When a (10-11)-oriented surface of ilmenite-type sodium niobate (13.4 Å thick) is calculated with DFT-PBE, the electron affinity (EA) is 2.65 eV.
When a sheet of MoS2 is calculated with DFT-PBEsol, the electron affinity (EA) is 4.12 eV.
We ran DFT-PBEsol on the (100) surface of GaB2N3 [Imm2] (6.8 Å film) and found that its electron affinity (EA) is 3.76 eV.
When a nanosheet of monoclinic niobium oxide diiodide [C2, monoclinic] (number of layers: 3) is calculated with optB86b-vdW, the electron affinity (EA) is 4.51 eV.
When a nanosheet of 2H ε-gallium selenide (number of layers: 2) is calculated with HSE06@PBE, the electron affinity (EA) is 3.64 eV. Measurements on GaSe (phase not stated) find an electron affinity of 3.35 eV.
We ran r2SCAN+D3(BJ) on a sheet of In2TeSe [Cm] (1 layer) (remark: doubtful) and found that its electron affinity (EA) is 4.00 eV.
We ran r2SCAN+D4 on the (100) surface of InAl2Sb3 [I-4m2] (11.1 Å film) and found that its electron affinity (EA) is 4.13 eV.
We ran optB88-vdW on a (100)-oriented surface of orthorhombic GeSc<sub>2</sub>Se<sub>2</sub>Te<sub>2</sub> [Imm2, orthorhombic] (8.4 Å thick) and found that its electron affinity (EA) is 4.09 eV.
We ran PBE+D3(BJ) on a nanosheet of trigonal AsBrPt [P3m1, trigonal] (number of layers: 2) (remark: doubtful) and found that its electron affinity (EA) is 4.00 eV.
We ran rev-vdW-DF2 on a nanosheet of tetragonal tin lead oxide (SnPb<sub>3</sub>O<sub>4</sub>) [I4mm, tetragonal] (number of layers: 1) (remark: doubtful) and found that its electron affinity (EA) is 2.22 eV.
When a (010)-oriented surface of δ-cesium lead iodide (9.5 Å thick) is calculated with DFT-PBEsol, the electron affinity (EA) is 2.97 eV.
We ran LAK on a sheet of SnSb2Te4 [R-3m] (2 layers) and found that its electron affinity (EA) is 4.03 eV.
We ran PBE+D3 on a nanosheet of boron nitride and found that its electron affinity (EA) is 1.25 eV.
We ran HSE06@PBE on a (100)-oriented surface of orthorhombic ordered Ga<sub>0.5</sub>Al<sub>0.5</sub>N [Pmn2<sub>1</sub>, orthorhombic] (9.5 Å thick) and found that its electron affinity (EA) is 3.17 eV.
We ran DFT (LDA) on the (100) surface of ZnO [P42/mnm] (5.5 Å film) and found that its electron affinity (EA) is 3.89 eV. Experimentally, ZnO (wurtzite, P63mc) has an electron affinity of 4.57 eV (298 K).
When the (11-20) surface of ScCdInO4 [R3m] (3.4 Å film) is calculated with DFT-r2SCAN, the electron affinity (EA) is 3.82 eV.
We ran DFT-PBEsol on a (0001)-oriented surface of beta-silicon nitride [P6<sub>3</sub>/m, hexagonal] (7.3 Å thick) and found that its electron affinity (EA) is 3.98 eV. As measured, Si3N4 (amorphous) has an electron affinity of 2.1 eV.
We ran HSE06@PBE on a (11-20)-oriented surface of wurtzite gallium phosphide [P6<sub>3</sub>mc, hexagonal] (3.9 Å thick) and found that its electron affinity (EA) is 3.52 eV. In experiments on GaP (F-43m), the electron affinity is 4 eV (300 K).
When a nanosheet of antimony telluride is calculated with DFT-PBE, the electron affinity (EA) is 4.22 eV.
We ran DFT-PBEsol on a nanosheet of ordered InTe<sub>0.5</sub>S<sub>0.5</sub> (remark: doubtful) and found that its electron affinity (EA) is 4.19 eV.
When a (100)-oriented surface of orthorhombic ordered Ga<sub>0.2</sub>Al<sub>0.8</sub>As [Imm2, orthorhombic] (4.1 Å thick) is calculated with RPBE (remark: doubtful: the k-points may have missed a band edge, or a crossing of bands), the electron affinity (EA) is 3.37 eV.
We ran revPBE on the (101) surface of BaZn2P2 [I4/mmm] (7.6 Å film) and found that its electron affinity (EA) is 3.70 eV.
We ran DFT-PBEsol on a (11-20)-oriented surface of rhombohedral ordered Mg<sub>0.5</sub>Zn<sub>0.5</sub>O [R3m, rhombohedral] (8.1 Å thick) and found that its electron affinity (EA) is 3.63 eV.
We ran HSE06@PBE on a (11-20)-oriented surface of rhombohedral MgPbSeTe [R3m, rhombohedral] (8.5 Å thick) and found that its electron affinity (EA) is 3.29 eV.
We ran HSE06@PBE on the (010) surface of SnGe4Se2Te3 [Cm] (4.1 Å film) and found that its electron affinity (EA) is 3.74 eV.
We ran DFT-r2SCAN on the (11-20) surface of H2Cd2O2BrCl [P3m1] (3.7 Å film) and found that its electron affinity (EA) is 3.78 eV.
When a nanosheet of monoclinic ordered GaSe<sub>0.5</sub>S<sub>0.5</sub> [C2/m, monoclinic] (number of layers: 2) is calculated with r2SCAN+rVV10, the electron affinity (EA) is 3.67 eV.
When a (001)-oriented surface of cubic palladium ditelluride [Pa-3, cubic] (6.6 Å thick) is calculated with DFT-PBE, the electron affinity (EA) is 4.63 eV.
When a sheet of Bi2Te3 [R-3m] (3 layers) is calculated with PBE+D3(BJ), the electron affinity (EA) is 4.45 eV. In the lab, Bi2Te3 (R-3m) shows an electron affinity of 5.2 eV.
When a (11-20) film of CdHgS2 (about 8 Å thick ({110} on the underlying cubic axes), with Se for the outermost S) is calculated with DFT-PBE, the electron affinity (EA) is 4.52 eV.
We ran HSE06@PBE on a (110)-oriented surface of orthorhombic magnesium tantalate [Pmn2<sub>1</sub>, orthorhombic] (8.9 Å thick) and found that its electron affinity (EA) is 4.57 eV.
When a (100)-oriented surface of orthorhombic AsIn<sub>3</sub>P<sub>2</sub> [Imm2, orthorhombic] (6.3 Å thick) is calculated with HSE06@PBE, the electron affinity (EA) is 4.39 eV.